First-principles data

La2Zn2SiGe (C2/m)
functional: DFT (LDA)
remark: doubtful: it includes the strain energy of another functional's geometry
energy of mixing from LaZnSi and LaZnGe in the P63/mmc structure: -0.558 meV/atom